Calculated properties

Calculations on a SiH2Cl adsorbate on Si-terminated NiSi2(111) bearing 9.5 Cl atoms nm⁻² (1.15 nm² cell) with r2SCAN+rVV10//rev-vdW-DF2 (remark: the same calculation in rev-vdW-DF2 missed its lab check on clean surfaces; the surface itself rearranges; the layer rearranges into a higher form than its reference, and a lower one may exist) yield a formation energy (gas-phase references: SiH4, HCl, H2) of -0.21 eV and a weakening of adsorption relative to the clean surface (positive if weaker) of 1.43 eV.

With HISS, we obtain for interstitial H near the interface of SiO2 on GaN(1-100) (3.5 Å into the amorphous SiO2 from interface 2, bonded to 1 O at charge +1, bonded to 1 Si at charge -1, Fermi level at the VBM of GaN, against H2 molecules) (remark: one site in one model; its depth differs with its charge; not checked against measurements) a formation energy of the defect with charge q = +1 of -2.67 eV.